DFT results

Formula & System & Theory & Remark & Result \\
\hline
neutral Tc atom interacting with a neutral Pd atom in vacuum & most stable electronic state found, E = 0 for the dissociated atoms & scalar-relativistic MP2 & not checked against measurements; less sure, as one determinant describes the pair poorly & interaction energy (1.8 Å apart) 2.398 eV; interaction energy (2 Å apart) -0.799 eV; interaction energy (2.2 Å apart) -1.824 eV \\
neutral Li atom interacting with a neutral Br atom in vacuum & most stable electronic state found, E = 0 for the dissociated atoms & scalar-relativistic MP2 & not checked against measurements & interaction energy (1.6 Å apart) -1.667 eV; interaction energy (1.8 Å apart) -3.553 eV \\
an isolated pair of neutral He and Te atoms & lowest electronic state found, relative to the separate atoms & scalar-relativistic MP2 & not checked against measurements & interaction energy (0.1 Å apart) 6963.7 eV; interaction energy (0.125 Å apart) 4811.9 eV; interaction energy (0.15 Å apart) 3514.2 eV; interaction energy (0.2 Å apart) 2099.0 eV; interaction energy (0.25 Å apart) 1354.8 eV; interaction energy (0.3 Å apart) 905.6 eV \\
homonuclear pair of neutral calcium atoms in isolation & most stable electronic state found, E = 0 for the dissociated atoms & scalar-relativistic CCSD(T) & not checked against measurements & interaction energy (0.6 Å apart) 538.8 eV; interaction energy (0.7 Å apart) 339.2 eV; interaction energy (0.8 Å apart) 211.3 eV; interaction energy (0.9 Å apart) 135.6 eV; interaction energy (1 Å apart) 93.99 eV; interaction energy (1.1 Å apart) 67.46 eV \\
neutral Al atom interacting with a neutral Kr atom in vacuum & most stable electronic state found, E = 0 for the dissociated atoms & scalar-relativistic PBE0 & not checked against measurements & interaction energy (0.5 Å apart) 978.1 eV; interaction energy (0.6 Å apart) 562.5 eV; interaction energy (0.7 Å apart) 333.0 eV; interaction energy (0.8 Å apart) 210.4 eV; interaction energy (0.9 Å apart) 140.9 eV; interaction energy (1 Å apart) 97.88 eV \\
neutral Ni atom interacting with a neutral Lu atom in vacuum & most stable electronic state found, E = 0 for the dissociated atoms & scalar-relativistic CCSD(T) & not checked against measurements; less sure, as one determinant describes the pair poorly & interaction energy (1 Å apart) 126.8 eV; interaction energy (1.1 Å apart) 75.32 eV; interaction energy (1.2 Å apart) 44.41 eV \\
neutral O atom interacting with a neutral Ta atom in vacuum & most stable electronic state found, E = 0 for the dissociated atoms & scalar-relativistic CCSD(T) & not checked against measurements; lacks spin-orbit coupling, which matters here & interaction energy (1.4 Å apart) -4.125 eV; interaction energy (1.5 Å apart) -6.725 eV \\
neutral Sr atom interacting with a neutral Te atom in vacuum & most stable electronic state found, E = 0 for the dissociated atoms & scalar-relativistic LDA & not checked against measurements & interaction energy (0.3 Å apart) 11476.2 eV; interaction energy (0.35 Å apart) 7865.6 eV; interaction energy (0.4 Å apart) 5419.8 eV; interaction energy (0.45 Å apart) 3851.8 eV; interaction energy (0.5 Å apart) 2841.2 eV; interaction energy (0.6 Å apart) 1650.7 eV \\
neutral Ge atom interacting with a neutral Tl atom in vacuum & most stable electronic state found, E = 0 for the dissociated atoms & scalar-relativistic MP2 & not checked against measurements; lacks spin-orbit coupling, which matters here & interaction energy (1.1 Å apart) 135.6 eV; interaction energy (1.2 Å apart) 85.20 eV; interaction energy (1.3 Å apart) 53.95 eV; interaction energy (1.4 Å apart) 34.24 eV; interaction energy (1.5 Å apart) 21.62 eV; interaction energy (1.6 Å apart) 13.44 eV \\
neutral Al atom interacting with a neutral Cd atom in vacuum & most stable electronic state found, E = 0 for the dissociated atoms & scalar-relativistic PBE0 & not checked against measurements & interaction energy (0.5 Å apart) 1179.7 eV; interaction energy (0.6 Å apart) 676.8 eV; interaction energy (0.7 Å apart) 416.4 eV; interaction energy (0.8 Å apart) 267.5 eV; interaction energy (0.9 Å apart) 168.2 eV; interaction energy (1 Å apart) 105.2 eV \\
an isolated pair of neutral Zr and Mo atoms & lowest electronic state found, relative to the separate atoms & scalar-relativistic MP2 & not checked against measurements; far from CCSD(T), as second order isn't enough & interaction energy (1.4 Å apart) 18.29 eV; interaction energy (1.5 Å apart) 7.269 eV; interaction energy (1.6 Å apart) 0.517 eV; interaction energy (2 Å apart) -5.189 eV \\
neutral Fe atom interacting with a neutral Pd atom in vacuum & most stable electronic state found, E = 0 for the dissociated atoms & scalar-relativistic MP2 & not checked against measurements & interaction energy (1.8 Å apart) 0.692 eV; interaction energy (2 Å apart) -1.100 eV \\
an isolated pair of neutral K and Bi atoms & lowest electronic state found, relative to the separate atoms & scalar-relativistic LDA & not checked against measurements & interaction energy (0.3 Å apart) 9040.6 eV; interaction energy (0.35 Å apart) 6095.6 eV; interaction energy (0.4 Å apart) 4220.1 eV; interaction energy (0.45 Å apart) 2999.5 eV; interaction energy (0.5 Å apart) 2195.3 eV; interaction energy (0.6 Å apart) 1256.7 eV \\
neutral Cl atom interacting with a neutral Br atom in vacuum & most stable electronic state found, E = 0 for the dissociated atoms & scalar-relativistic ωB97M-V & not checked against measurements & interaction energy (1.8 Å apart) -0.544 eV; interaction energy (2 Å apart) -2.156 eV \\
neutral Al atom interacting with a neutral Mo atom in vacuum & most stable electronic state found, E = 0 for the dissociated atoms & scalar-relativistic PBE0 & not checked against measurements & interaction energy (0.5 Å apart) 1070.5 eV; interaction energy (0.6 Å apart) 599.2 eV; interaction energy (0.7 Å apart) 365.4 eV; interaction energy (0.8 Å apart) 236.2 eV; interaction energy (0.9 Å apart) 156.2 eV; interaction energy (1 Å apart) 102.6 eV \\
neutral Be atom interacting with a neutral Cr atom in vacuum & most stable electronic state found, E = 0 for the dissociated atoms & scalar-relativistic CCSD(T) & not checked against measurements & interaction energy (0.07 Å apart) 12038.4 eV; interaction energy (0.1 Å apart) 7094.2 eV; interaction energy (0.125 Å apart) 4986.9 eV; interaction energy (0.15 Å apart) 3682.9 eV; interaction energy (0.2 Å apart) 2178.6 eV; interaction energy (0.25 Å apart) 1367.1 eV \\